Calculated properties

Formula	Symmetry	System	Method	Remark	Result
V2MoRu3(110) surface	P4/mmm	8.2 Å film	DFT (r2SCAN)	-	density of states within about 0.2 eV of the Fermi energy 0.912 states/eV per atom
TaWSe3Te	Imm2	-	DFT (r2SCAN)	-	density of states within about 0.4 eV of the Fermi energy 0.425 states/eV per atom
HfNiAuAl	P-3m1	(10-10) surface, 11.0 Å film	TM	-	density of states within about 0.2 eV of the Fermi energy 0.631 states/eV per atom
KAl2NbO6	C2/c	-	TASK	-	calculated band-gap energy 5.19 eV
HfCoNiSi3	R3m	substitutional Au on the Ni site (AuNi), 1 in 4	r2SCAN+rVV10	-	density of states within about 0.4 eV of the Fermi energy 0.356 states/eV per atom
MgAg2SiTe4	I-42m	substitutional Au on the Ag site (AuAg), 1 in 8	hybrid DFT (HSE06)	-	calculated maximum bandgap in the neighbourhood of the Fermi energy 1.284 eV; calculated energy of the lowest unoccupied state relative to the highest occupied state 1.284 eV
Rb2CoO3	Cmce	(110) surface, 7.8 Å film	DFT-PBEsol	not the ground state	magnetic moment per atom 0.50 μ_B/atom
K2NaLiTe2	P-4m2	-	hybrid DFT (HSE06)	-	calculated band-gap energy 3.01 eV
Y2Ni4CuP3	P-4m2	-	DFT-PBEsol	-	density of states within about 0.4 eV of the Fermi energy 0.536 states/eV per atom
La3FeGa3Ge2(10-10) surface	P-62m	6.2 Å film	hybrid DFT (HSE06)	doubtful: it includes the strain energy of another functional's geometry	specific surface energy 1.04 J/m^2
Fe6AlGaB	P-6	-	DFT-PBEsol	-	mixing enthalpy with respect to P-62m Fe6Al2B and P-62m Fe6Ga2B 0.759 meV/atom
TiZn	P4/mmm	-	PET-MAD-S 1.6 (machine-learned potential)	-	ΔH_f -0.25 eV per atom
Na2CdGeSe4	I-4	substitutional Sb on the Ge site (SbGe), 1 in 4	r2SCAN+D3(BJ)	doubtful: it includes the strain energy of another functional's geometry	substitution energy E_sub 1.28 eV
Zr3Ti3GeSi2	P31m	neutral Ti vacancy, 27-atom cell, from the pure elements	optB86b-vdW	doubtful: it includes the strain energy of another functional's geometry	formation energy E_f 2.78 eV
Pt4Ni3Ga	C2/m	-	hybrid DFT (HSE06)	-	density of states within about 0.4 eV of the Fermi energy 0.284 states/eV per atom; spin polarization near E_F -25.80 %; maximum atom-resolved spin moment 1.323 μ_B
BaCuSn	P-6m2	substitutional Ni on the Cu site (NiCu), 1 in 8	DFT (LDA)	-	density of states within about 0.4 eV of the Fermi energy 0.775 states/eV per atom